At the WC level, La2Rh3Ge in R-3m shows a density of electronic states g(E) within roughly 0.2 eV on either side of the Fermi level of 0.518 states/eV per atom.
At the r2SCAN level, Sr2In2Al2Te5Se3 in P1, triclinic shows a D_calc of 4.748 g/cm³, a mean nearest-neighbour distance of 2.658 Å, a cell length a of 6.862 Å, a unit-cell edge length b of 8.219 Å, a unit cell dimension c of 8.271 Å and an average distance from Te to its 2 nearest neighbors of 2.720 Å.
At the HSE03 level, Mn3FeAl4 in P4/mmm, tetragonal (+3% biaxial strain in the (110) plane) (remark: doubtful: it relaxed to a cell whose proportions differ from the given one's by over 8%) shows a V/N of 15.2 Å^3/atom.
At the r2SCAN level, PbSn2ZnS4 in Cm, monoclinic (-1.5% biaxial strain in the (100) plane) shows a maximum distance from Pb to its first-shell neighbors of 3.304 Å and a lattice strain Δd/d_0 of the (100) planes of 1.696 %.
At the LDA level, ordered Sr0.5Ca0.5Cu in Fm-3m, cubic shows a calculated VBM–CBM gap of 0.00 eV.
According to r2SCAN, Y2RuMg in P4/mmm, tetragonal has a calculated VBM–CBM gap of 0.00 eV.
At the HISS level, ordered Zr0.25Ti0.75S2 in R-3m, rhombohedral (at 3 GPa) shows a calculated direct band gap of 0.578 eV.
At the r2SCAN level, MgHgZn3Te5 in R3m, rhombohedral shows an electron band mass of 0.10 m_e.
According to PBEsol, Sc3Ni6ZnIn2 in Immm, orthorhombic has a heat of formation of -0.45 eV/atom.
At the vdW-DF2 level, Sn2Ge3SSe4 in R3m, rhombohedral (remark: doubtful: it relaxed to a cell whose proportions differ from the given one's by over 8%) shows a heat of formation of -0.40 eV/atom.
According to HSE06, Cd2BeSeTe2 in P3m1, trigonal has a calculated direct band gap of 1.446 eV.
At the r2SCAN level, Au2ZnSiS4 in I-4, tetragonal shows a calculated VBM–CBM gap of 1.00 eV.
At the revTPSS level, CaAg2Ge2 in I4/mmm, tetragonal (+2% uniaxial strain along [110]) shows a density of electronic states g(E) within roughly 0.2 eV on either side of the Fermi level of 0.293 states/eV per atom.
At the PET-MAD-S 1.6 (machine-learned potential) level, Ga3AlBSb5 in R3m shows a V/N of 26.8 Å^3/atom.
According to HSE06+D3, ordered InTe0.5Se0.5 in P-6m2, hexagonal has a calculated direct band gap of 0.717 eV.
According to r2SCAN+rVV10, Li4CuNI2 in Immm, orthorhombic has a heat of formation of -0.93 eV/atom.
According to MACE-MPA-0 (machine-learned potential), HfTaIn4 in P4/mmm (-2% biaxial strain in the (001) plane) has a softest optical mode frequency at q = 0 (negative if unstable) of 58.39 cm-1.
At the LDA level, MgZn3Ge4O12 in C2 (remark: doubtful: it includes the strain energy of another functional's geometry) shows a heat of formation of -1.98 eV/atom.
According to r2SCAN, BaAgZn2Ga in Imm2 (at 2 GPa) has a cell length a of 4.634 Å, a unit-cell edge length b of 4.700 Å, a unit cell dimension c of 10.02 Å, a D_calc of 6.783 g/cm³ and a mean nearest-neighbour distance of 2.749 Å.
At the PBEsol level, ordered Mg0.5Hg0.5O in Pmmn, orthorhombic shows a softest optical mode frequency at q = 0 (negative if unstable) of 44.43 cm-1.
According to HSE06, MnFeAl4 in P4/mmm, tetragonal has a magnetic moment of 0.17 μB/atom.
At the M06-SX level, Cd2Mg2STeSe2 in Amm2 shows a calculated VBM–CBM gap of 2.08 eV.
At the r2SCAN level, SrPtPb3 in I4mm, tetragonal (at 5 GPa) shows a softest optical mode frequency at q = 0 (negative if unstable) of 28.72 cm-1.
At the GFN1-xTB (tight binding) level, Ag2MgI4 in P-42m, tetragonal shows a Debye temperature derived from elastic moduli of 117.9 K.